DFT results

1. PaLuO4 (space group No. 12), interstitial He atom (He_{i}): SCAN change in total cell magnetisation on addition of one helium atom 0.00 μ_B
2. Lu6Pt7Cu (space group R-3), interstitial He: MS2 change in total cell magnetisation on addition of one helium atom 0.00 μ_B
3. Pd3IrY3 (space group No. 148), interstitial He atom (He_{i}): DFT-r2SCAN change in total cell magnetisation on addition of one helium atom 0.00 μ_B
4. Pt8Pd7Y4 (space group No. 83), interstitial He atom (He_{i}): DFT-r2SCAN change in total cell magnetisation on addition of one helium atom 0.00 μ_B
5. Nb4LuO8 (space group No. 187), interstitial He atom (He_{i}): DFT-r2SCAN change in total cell magnetisation on addition of one helium atom 0.00 μ_B